Computed values

* Fe2OF3 (Amm2): r2SCAN+U and HSE06 largest shear thickness coupling k2 10.8 %, largest clamped film e31f 1.17 C/m², largest harvesting figure 10.2 GPa
* ZnBeSe2 (Cm): r2SCAN largest shear thickness coupling k2 0.2 %, largest clamped film e31f 0.09 C/m², largest harvesting figure 0.12 GPa
* orthorhombic Hg2MgTe3 (Cmc21): r2SCAN+rVV10 and r2SCAN largest shear thickness coupling k2 1.0 %, largest clamped film e31f 0.18 C/m², largest harvesting figure 0.26 GPa
* Nb2Ir2GaSb (I-42d): r2SCAN largest shear thickness coupling k2 1.2 %, largest clamped film e31f 0.60 C/m², largest harvesting figure 1.4 GPa
* cubic Bi5AgSe8 (F-43m): r2SCAN+rVV10 and r2SCAN largest shear thickness coupling k2 0.0 %, largest clamped film e31f 0.02 C/m², largest harvesting figure 0 GPa
* MgP3O9 (Cc): r2SCAN and HSE06 largest shear thickness coupling k2 1.8 %, largest clamped film e31f 0.74 C/m², largest harvesting figure 3.0 GPa
* fresnoite-type VBa2Si2O8: r2SCAN+U and HSE06 largest shear thickness coupling k2 13.2 %, largest clamped film e31f 0.54 C/m², largest harvesting figure 3.0 GPa
* stannite-type SnZnAg2S4: r2SCAN largest shear thickness coupling k2 3.0 %, largest clamped film e31f 0.30 C/m², largest harvesting figure 1.0 GPa
* tetragonal CrZnMg2N4 (I-42m): r2SCAN largest shear thickness coupling k2 3.2 %, largest clamped film e31f 0.61 C/m², largest harvesting figure 3.0 GPa
* monoclinic CdMg2Se3 (Cc): r2SCAN+rVV10 and r2SCAN largest shear thickness coupling k2 3.5 %, largest clamped film e31f 0.26 C/m², largest harvesting figure 1.0 GPa
* orthorhombic GaLaOS2 (Pca21): r2SCAN largest shear thickness coupling k2 0.4 %, largest clamped film e31f 0.16 C/m², largest harvesting figure 0.22 GPa
* Sr7CaPd2O12 (R32): r2SCAN largest shear thickness coupling k2 0.0 %, largest clamped film e31f 0.03 C/m², largest harvesting figure 0.01 GPa